First-principles data

Formula & Space group & Case & Theory & Remark & Result \\
\hline
YSc$_{2}$In$_{3}$Te$_{6}$ & No. 12 & - & r²SCAN & - & atomic volume 32.0 A^3/atom \\
MgZrRh & No. 129 & In on the Mg site, on 1 of 18 sublattice sites & r²SCAN & - & lattice parameter a 3.266 angstrom; lattice constant c 10.23 angstrom; mean dopant-site bond length (CN = 14) 3.077 angstrom; atomic volume change ΔΩ/Ω$_{0}$ -0.047 % \\
Pb$_{5}$SSe$_{3}$Te & No. 8 & neutral Pb-on-Se antisite (site 1 of 3), pure-element reservoirs, 30-atom supercell & HSE06 & doubtful: it includes the strain energy of another functional's geometry & formation energy 3.10 eV \\
Sr2Zr3O8 & C2/m & (110) surface, 16.9 Å film & rigid-ion Morse (force field) & - & surface formation energy 1.37 J m⁻² \\